Calculated properties

We ran DD-PBE0 on HSE06 geometries on the complex formed by Ta incorporated on the Hf sublattice and Zr incorporated on the Hf sublattice in ferroelectric orthorhombic hafnia (charge 0, spin 1/2, about C1 symmetry, nucleus: O with 3 Hf at 2.12 to 2.24 Å and 1 Ta at 2.13 Å, 2.13 Å from the atom with the most spin) (remark: the electron may be partly the host's own) and found that its isotropic part of the ¹⁷O hyperfine tensor is 0.97 MHz, its axial component of the ¹⁷O hyperfine tensor, (A∥ − A_iso)/2 is -4.44 MHz, its eQV_zz/h at the ¹⁷O nucleus is -1.85 MHz and its site spin magnetisation (Voronoi-cell integration) is 0.041 electrons.
We ran r2SCAN on HSE06 geometries on the complex formed by C incorporated on the O sublattice and Y incorporated on the Zr sublattice in ordered Hf0.5Zr0.5O2 [#7] (polar orthorhombic phase, Hf and Zr in alternate (001) planes, charge 0, spin 1/2, on the O site with 2 Hf and 1 Zr at a mean 2.11 Å, about C1 symmetry, nucleus: O with 1 Zr at 2.00 Å, 1 Hf at 2.05 Å and 1 Y at 2.28 Å, 2.81 Å from the atom with the most spin) (remark: this charge is never the stable one; in a test radical the isotropic part was over 25% off the all-electron value) and found that its isotropic part of the ¹⁷O hyperfine tensor is -7.70 MHz and its axial component of the ¹⁷O hyperfine tensor, (A∥ − A_iso)/2 is -2.66 MHz.
We ran DD-PBE0 on HSE06 geometries on vanadium incorporated on the Ge sublattice in argutite (germania) (charge -1, spin 1, about D2h symmetry, nucleus: O with 2 Ge at 1.84 to 1.85 Å and 1 V at 1.97 Å, 1.97 Å from the atom with the most spin, mean of 4 alike) and found that its isotropic part of the ¹⁷O hyperfine tensor is 3.60 MHz, its axial component of the ¹⁷O hyperfine tensor, (A∥ − A_iso)/2 is -0.96 MHz and its site spin magnetisation (Voronoi-cell integration) is 0.026 electrons.
We ran DD-PBE0 on HSE06 geometries on the complex formed by F incorporated on the O sublattice and Ga incorporated on the Al sublattice in θ-aluminum oxide [#12] (charge 0, spin 1/2, on the Al site with 4 O at a mean 1.77 Å and the O site with 3 Al at a mean 1.83 Å, about Cs symmetry, nucleus: O with 3 Al at 1.77 to 1.88 Å, 3.46 Å from the atom with the most spin, mean of 2 alike) (remark: this charge is never the stable one) and found that its isotropic part of the ¹⁷O hyperfine tensor is -9.86 MHz, its axial component of the ¹⁷O hyperfine tensor, (A∥ − A_iso)/2 is -0.91 MHz, its eQV_zz/h at the ¹⁷O nucleus is 3.35 MHz and its site spin magnetisation (Voronoi-cell integration) is 0.009 electrons.
When the complex formed by Na incorporated on the Sr sublattice and Sc incorporated on the Ti sublattice in antiferrodistortive STO (charge -1, spin 1/2, about C1 symmetry, nucleus: O with 1 Ti at 1.88 Å, 1 Sc at 2.06 Å, 1 Na at 2.70 Å and 2 Sr at 2.70 to 2.87 Å, 2.53 Å from the atom with the most spin) is calculated with r2SCAN on HSE06 geometries (remark: this charge is never the stable one; some of the distortion may be the host's own; in a test radical the isotropic part was over 25% off the all-electron value), the isotropic part of the ¹⁷O hyperfine tensor is -27.5 MHz and the axial component of the ¹⁷O hyperfine tensor, (A∥ − A_iso)/2 is -24.8 MHz.
We ran HSE06 on Ca on Zr's site next to Ti on Zr's site in monoclinic ZrO2 [P21/c] (charge -1, spin 1/2, about C1 symmetry, nucleus: O with 3 Zr at 2.06 to 2.15 Å, 2.74 Å from the atom with the most spin) (remark: this charge is never the stable one) and found that its isotropic part of the ¹⁷O hyperfine tensor is -4.04 MHz, its axial component of the ¹⁷O hyperfine tensor, (A∥ − A_iso)/2 is -3.51 MHz, its eQV_zz/h at the ¹⁷O nucleus is -0.60 MHz, its EFG asymmetry (Vxx − Vyy)/Vzz is 0.74, its site spin magnetisation (Voronoi-cell integration) is 0.019 electrons and its local s-channel spin population (PAW-sphere projection) is 0.001 electrons.
When the complex formed by Li incorporated on the Mg sublattice and N incorporated on the O sublattice in periclase (magnesia) (charge -1, spin 1/2, about C4v symmetry, nucleus: O with 6 Mg at 2.07 to 2.13 Å, 3.01 Å from the atom with the most spin, mean of 4 alike) is calculated with r2SCAN on HSE06 geometries (remark: in a test radical the isotropic part was over 25% off the all-electron value), the isotropic part of the ¹⁷O hyperfine tensor is 2.08 MHz and the axial component of the ¹⁷O hyperfine tensor, (A∥ − A_iso)/2 is -0.11 MHz.
We ran r2SCAN on HSE06 geometries on the complex formed by Y incorporated on the Hf sublattice and an interstitial H atom in zircon-type hafnium orthosilicate (charge +1, spin 1/2, about C1 symmetry, nucleus: O with 1 Si at 1.60 Å, 1 Hf at 2.17 Å and 1 Y at 2.33 Å, 2.55 Å from the atom with the most spin) (remark: in a test radical the isotropic part was over 25% off the all-electron value) and found that its isotropic part of the ¹⁷O hyperfine tensor is -4.99 MHz and its axial component of the ¹⁷O hyperfine tensor, (A∥ − A_iso)/2 is -8.98 MHz.
When the complex formed by O incorporated on the N sublattice and Ti incorporated on the Al sublattice in 2H-aluminum nitride (charge 0, spin 1, about Cs symmetry, nucleus: O with 3 Al at 1.86 to 1.89 Å and 1 Ti at 2.16 Å, part of the defect, 2.16 Å from the atom with the most spin) is calculated with PBEsol on HSE06 geometries, the isotropic part of the ¹⁷O hyperfine tensor is 0.71 MHz, the axial component of the ¹⁷O hyperfine tensor, (A∥ − A_iso)/2 is 2.06 MHz, the eQV_zz/h at the ¹⁷O nucleus is 1.32 MHz and the site spin magnetisation (Voronoi-cell integration) is 0.087 electrons.
When the complex formed by Ca incorporated on the Ga sublattice and Fe incorporated on the Ga sublattice in monoclinic gallium(III) oxide (charge -1, spin 5/2, on the Ga site with 6 O at a mean 2.00 Å and the Ga site with 6 O at a mean 2.00 Å, about C1 symmetry, nucleus: O with 1 Ga at 1.80 Å, 1 Fe at 1.88 Å and 1 Ca at 2.21 Å, 1.88 Å from the atom with the most spin) is calculated with r2SCAN on HSE06 geometries (remark: in a test radical the isotropic part was over 25% off the all-electron value), the isotropic part of the ¹⁷O hyperfine tensor is -18.2 MHz and the axial component of the ¹⁷O hyperfine tensor, (A∥ − A_iso)/2 is -1.82 MHz.
We ran DD-PBE0 on HSE06 geometries on the complex formed by Zr incorporated on the Y sublattice and an O vacancy defect in cubic yttria [#206] (charge 0, spin 1/2, on the Y site with 6 O at a mean 2.28 Å, about C1 symmetry, nucleus: O with 4 Y at 2.26 to 2.31 Å, 5.73 Å from the atom with the most spin) and found that its isotropic part of the ¹⁷O hyperfine tensor is -7.77 MHz, its axial component of the ¹⁷O hyperfine tensor, (A∥ − A_iso)/2 is -1.42 MHz, its eQV_zz/h at the ¹⁷O nucleus is -0.78 MHz and its site spin magnetisation (Voronoi-cell integration) is 0.028 electrons.
We ran HSE06 on the complex formed by S incorporated on the O sublattice and an interstitial Na atom in alpha-quartz silicon dioxide (charge 0, spin 1/2, about C1 symmetry, nucleus: O with 2 Si at 1.61 Å, 3.63 Å from the atom with the most spin) and found that its isotropic part of the ¹⁷O hyperfine tensor is -7.94 MHz, its axial component of the ¹⁷O hyperfine tensor, (A∥ − A_iso)/2 is -1.26 MHz, its eQV_zz/h at the ¹⁷O nucleus is -5.36 MHz, its EFG asymmetry (Vxx − Vyy)/Vzz is 0.25, its site spin magnetisation (Voronoi-cell integration) is 0.024 electrons and its local s-channel spin population (PAW-sphere projection) is 0.001 electrons.
We ran DD-PBE0 on HSE06 geometries on vanadium incorporated on the Ti sublattice in anatase titania (charge -1, spin 1, about C2v symmetry, nucleus: O with 2 Ti at 1.88 to 1.95 Å and 1 V at 1.97 Å, 1.97 Å from the atom with the most spin, mean of 2 alike) and found that its isotropic part of the ¹⁷O hyperfine tensor is 4.56 MHz, its axial component of the ¹⁷O hyperfine tensor, (A∥ − A_iso)/2 is -0.42 MHz and its site spin magnetisation (Voronoi-cell integration) is 0.004 electrons.